crystal	symmetry	system	method	remark	result
the reaction NH* + O* → OH* + N* on Si-terminated HfSi(210) (axes b < c < a)	-	-	rev-vdW-DF2	not checked against measurements	reaction energy (each species adsorbed separately) 1.11 eV
amorphous ternary oxide containing gallium and zinc in a mole ratio of 1 to 5	-	O atom (bonded to 2 Ga and 1 Zn; 2.77 Å from the defect) (the higher in coupling of 2 such) at an O vacancy holding two H (charge 0; as two H on metals; the missing O was bonded to 1 Ga and 3 Zn; nearest metals Zn at 1.6 Å, Ga at 2.0 Å, Zn at 2.2 Å, Zn at 2.3 Å and Ga at 3.3 Å)	LAK on r2SCAN geometries	such values missed their lab check; a learned potential made the glass	quadrupole coupling C_Q of ¹⁷O 4.81 MHz
HfB<sub>2</sub> (hafnium diboride)	P6/mmm, #191	vacancy-mediated W diffusion, Hf-site species + V_Hf pair, chemical-potential range cut off by elemental precipitation or spontaneous vacancies, stability against other compounds not imposed	r2SCAN	this method missed its lab check; may not be converged with the cell's size; a lower path may be missing; diffusion in real samples may be far faster	activation energy of diffusion with equilibrium vacancies (Hf-rich) 10.99 eV; activation energy of diffusion with equilibrium vacancies (B-rich) 7.78 eV
low-density a-InGaZnO<sub>4</sub> model with ρ = 5.24 g·cm⁻³	-	O atom (bonded to 1 In, 1 Ga and 1 Zn; 2.62 Å from the defect) at an O vacancy with one H 2.8 Å away (charge -1; as H on metal; the missing O was bonded to 2 Ga and 2 Zn; the metals nearest to the vacant site are Ga at 1.5 Å, Ga at 1.6 Å, Zn at 2.5 Å, Zn at 2.8 Å and Ga at 3.6 Å)	r2SCAN	not checked against measurements; a learned potential made the glass; metals trap two of the electrons, and in HSE06 such forms are almost never as stable as charge +1; without the cell's charged background, about 0.2 eV higher per unit of positive charge; with the core hole its sign may differ	initial-state O 1s binding-energy shift (relative to its element's mean in the defect-free film) -0.01 eV; initial-state O 1s binding-energy shift (relative to the same atom without the defect) -0.08 eV
clean (001) face of ZrO<sub>2</sub> in the monoclinic phase	-	surface O atom (bonded to H and 2 Zr; 0.1 Å below the adsorbate-free surface's top heavy atom) beside reacted MeOH (split into CH3O (on Zr) and H (on O)), θ = 0.93 nm⁻²	HSE06 ΔSCF on r2SCAN+rVV10 geometries	its lab check passed, but had no case like this; the surface is metastable, as it has a lower form; other products may be lower	core-level O 1s binding energy (from the vacuum level of the adsorbate-free surface, calibrated to one measured line) 537.01 eV; core-level O 1s binding-energy shift (relative to the substrate's own line) 1.33 eV
Ga<sub>2</sub>O<sub>3</sub> in non-crystalline form	-	reaction Ga-O + H2 → Ga-H + H-O of one molecule with one Ga-O bond, scission of a representative 1.87 Å bond, with 4 O around the attacked gallium and 3 Ga around the leaving oxygen, whose other bonds lie 111° and 121° from it	transition-state theory on r2SCAN+rVV10	not checked against measurements; a learned potential made the glass; other bonds change too; the search is unsure in glasses with a metal; reducing the cations instead may be far more favourable; rough, as the saddle's unstable mode wasn't resolved; no tunnelling or back reaction	log10 of the rate constant in s⁻¹ (once the molecule is beside the bond, 400 °C) 3.9; log10 of the rate per bond in s⁻¹ (in equilibrium with the gas at 1 bar, 400 °C) -11.1; log10 of the rate constant in s⁻¹ (once the molecule is beside the bond, 900 °C) 7.7; log10 of the rate per bond in s⁻¹ (in equilibrium with the gas at 1 bar, 900 °C) -3.7
tetragonal (P42/nmc) Hf0.5Zr0.5O2 with Gd on 12.5% of the cation sites and F on 6.25% of the anion sites	-	stress-free, one quasi-random Hf14Zr14Gd4O60F4 cell	r2SCAN+rVV10	not checked against measurements	Hill bulk modulus 194 GPa; Hill shear modulus 64 GPa
AlN (aluminium nitride)	-	(Ge<sub>Al</sub> + Mg<sub>Al</sub>) complex, charge +1, spin 1/2, about Cs symmetry, nucleus: Mg with 4 N at 1.99 to 2.20 Å, part of the defect, 2.2 Å from the atom with the most spin	DD-PBE0 on HSE06 geometries	the isotropic part lacks core polarization	isotropic ²⁵Mg hyperfine coupling a 7.97 MHz; axial ²⁵Mg hyperfine coupling b (A∥ = a + 2b) -2.11 MHz
Hf-O bond of Hf(OH)<sub>3</sub>-OAl(OH)<sub>2</sub>(H<sub>2</sub>O) (model cluster of doped or mixed HfO<sub>2</sub>) cleaved in water by H<sub>3</sub>PO<sub>4</sub>	-	3 additional explicit H₂O, etchant at 1 mol L⁻¹, path starting with binding of the new group at the metal center	r2SCAN-D4/SMD//B3LYP-D4	this method missed its lab check; the metal has fewer neighbors than in many solids, so may react far more easily than its film; the metal may hold too few waters; ωB97M-V's barriers on metals are below measured ones; forms with a further bridge, which can be much lower, were left out	Gibbs energy barrier at 25 °C (largest rise from the reactants or any minimum reached first) 34.4 kJ/mol; log10 of the Eyring rate per bond in s⁻¹ (25 °C, 1 mol/L of etchant) 6.8
TaN	Fm-3m	free-standing 1.1 nm thick (100) film, 5 atomic layers, 300 K, current along [011]	PBEsol + non-self-consistent spin-orbit coupling on rescaled r2SCAN geometries	not checked against measurements	ballistic conductance per width 16.9 G₀/nm; ballistic conductance per cross-sectional area 1.20 ×10¹⁵ S/m²; ratio to the bulk's ballistic conductance per area 0.760; ratio to the bulk's conductivity (at the same constant relaxation time) 0.567
clean Rh(111)	-	C atom (bonded to 3 H and Si) of intact adsorbed SiMeCl3, θ = 1.01 nm⁻²	RPBE ΔSCF on r2SCAN+rVV10 geometries	its lab check passed, but had no case like this; at best metastable, as a reacted form is lower	core-level C 1s binding energy (from the Fermi level, calibrated to one measured line) 284.59 eV
amorphous ternary oxide containing indium and zinc in a mole ratio of 1 to 2	-	Zn atom (bonded to 4 O and 1 H; to 4 O without the defect; 2.09 Å from the defect) at interstitial H (charge -1; as H on metal; nearest metals In at 1.8 Å, Zn at 1.9 Å, Zn at 2.1 Å, In at 2.9 Å and In at 2.9 Å)	r2SCAN	such values missed their lab check; a learned potential made the glass; usually not the lowest form at this charge	quadrupole coupling C_Q of ⁶⁷Zn -14.3 MHz; field-gradient asymmetry η 0.85